SrCu2O3 (space group Cmmm, orthorhombic) by LDA → density of states within about 0.2 eV of the Fermi level 0.311 states/eV per atom
Heusler Co2FeGe, (110) surface plane, slab thickness = 4.0 Å by PBEsol → density of states within about 0.2 eV of the Fermi level 0.888 states/eV per atom, spin polarisation near the Fermi level -41.90 %, largest spin moment on one atom 2.864 μB